DFT results

Task: estimate the DD-RSH-CAM result for substitutional Sn on the P site in zinc-blende aluminum phosphide.
Answer: minimum Sn–Al interatomic distance in charge state +2 2.59 Å, off-center displacement of Sn (charge state +2) 0.23 Å, minimum Sn–Al interatomic distance in charge state +1 2.59 Å and off-center displacement of Sn (charge state +1) 0.10 Å